Q: What does GFN1-xTB (tight binding) give for a neutral Ge vacancy (site 1 of 4) in SnSi3Ge4 (space group R3m) (32-atom cell)?
A: The mean density of states in a window of roughly ±0.4 eV centred on E$_F$ is 0.272 states/eV per atom.

Task: estimate the DFT-PBE result for the (010) surface plane of ordered NbAs$_{0.5}$P$_{0.5}$ (space group Pc) (t$_{film}$ = 19.1 Å).
Answer: WF 3.99 eV

Task: estimate the PBE0@PBE result for a neutral gallium vacancy defect (v$_{\mathrm{Ga}}$) (site 1 of 2) in CaGa$_4$O$_7$ (space group C2/c) (supercell of 24 atoms) (remark: doubtful).
Answer: computed largest energy gap near the Fermi level 2.153 eV

Task: estimate the MS2 result for the (110) surface plane of tetragonal CuZr$_2$ (t$_{film}$ = 11.3 Å).
Answer: WF 3.92 eV